Computed values

- intermetallic TiRh$_2$Al$_3$ in P4/mmm: r²SCAN resistivity from phonons at 300 K (in the basal plane) 17.55 μΩ cm, resistivity from phonons at 300 K (along c) 19.73 μΩ cm, electron-phonon coupling constant λ 0.225, electrons' mean free path at 300 K 10.64 nm
- RbAg$_2$H$_3$ (rubidium silver hydride) in Immm: HSE06 computed band gap 2.04 eV
- Ac4N2O2BrCl in Cm: PBEsol mean electronic relative permittivity 5.149, long-wavelength refractive index (mean over directions) 2.269
- Ta$_2$W$_3$CN$_4$ in P3m1: MACE-MPA-0 (machine-learned potential) lowest optical phonon at the zone centre (negative if imaginary) 53.40 cm⁻¹
- K$_2$MoO$_2$S$_2$ in C2/c: r²SCAN formation energy -1.72 eV/atom
- Cu$_2$GaAlSe$_4$ (copper gallium aluminum selenide) in I$\bar{4}$: PET-OMat-S (machine-learned potential) volume 22.4 Å³/atom
- chalcopyrite MgSiN2 in I-42d, +1% biaxial strain in the (001) plane: r²SCAN energy relative to the unstrained cell 1.119 meV/atom, mean in-plane stress, positive in tension 1.757 GPa
- BaAgIn$_2$Ge (barium silver indium germanide) in Imm2: r²SCAN (remark: doubtful: it relaxed to a cell whose proportions differ from the given one's by over 8%) density of states within about 0.2 eV of the Fermi level 0.246 states/eV per atom, Drude plasma energy (mean over directions) 3.823 eV, resistivity times mean free path, ρλ (mean over directions) 25.92 10⁻¹⁶ Ω m²
- CdZnSSe in P$\bar{4}$m2: PBEsol volume 23.4 Å³/atom
- Fr$_2$MoAgCl$_6$ (francium molybdenum silver chloride) in Fm$\bar{3}$m: HSE06 (remark: without LO-TO splitting) highest zone-center phonon frequency 296 cm-1
- Mg$_2$CdZnO$_4$ (magnesium cadmium zinc oxide) in Pmmm: SG4 mean electron effective mass 0.19 m_e
- intermetallic Zr$_3$Ru in Immm: HSE06 computed band gap 0.00 eV